First-principles data

* YSc2F9 in P-3m1: r²SCAN+D3(BJ)-ATM (remark: doubtful: it includes the strain energy of another functional's geometry) mixing enthalpy with respect to Pm-3m ScF3 and Pm-3m YF3 0.099 meV per atom